monoclinic gallium oxide, Pᵢ defect, q = +5; r2SCAN (remark: rough, as a distortion around the defect is nearly unstable); on-site force constant of P (softest direction) 55.5 eV/Å²; on-site force constant of P (intermediate direction) 58.2 eV/Å²; on-site force constant of P (stiffest direction) 64.8 eV/Å²